DFT results

When an iridium dopant on a cobalt site in orthorhombic CoHf2Ge2 (Cmmm) (site fraction 1/6) is calculated with SG4, the N(E) within ~0.4 eV of E_F is 0.461 states/eV per atom.

We ran LDA on the (110) surface of monoclinic HfO2 (P21/c) (10.8 Å film) (remark: doubtful: it includes the strain energy of another functional's geometry) and found that its surface energy σ is 1.68 J m-2.

We ran HSE06 on the (1 0 1) face of tetragonal Mo5Ta4Ti (P4/mmm) (9.4 Å thick film) and found that its calculated bandgap is 0.00 eV.

When a niobium dopant on a hafnium site in trigonal ZrHf2Ba3O9 (P-3m1) (site fraction 1/6) is calculated with HSE06 (remark: doubtful: it includes the strain energy of another functional's geometry), the substitution energy E_sub is 3.38 eV.

We ran PBEsol on a (10-10) thin film of Mn2Ge (approx. thickness 14 Å, Ti instead of the outermost Mn) and found that its total magnetic moment per atom is 1.23 μB per atom.

When the (001) surface of BaCrO4 (Cmcm) (11.9 Å film) is calculated with PBEsol, the conduction band minimum below the vacuum level is 4.46 eV.

We ran r²SCAN on a neutral Hf-on-Al antisite (site 2 of 2) in Hf2ZrIrAu2Al3 (Amm2) (36-atom cell) and found that its average outward movement of the atoms coordinating the defect site is 0.057 angstrom and its maximum atomic displacement in the host lattice is 0.097 angstrom.

When neutral antisite silicon on the germanium sublattice (site 1 of 8) in triclinic Sn7SiGe8 (P1) (32-atom supercell, referenced to the pure elements) is calculated with PET-OMAD-S (machine-learned potential), the defect formation enthalpy ΔH_f is 0.21 eV.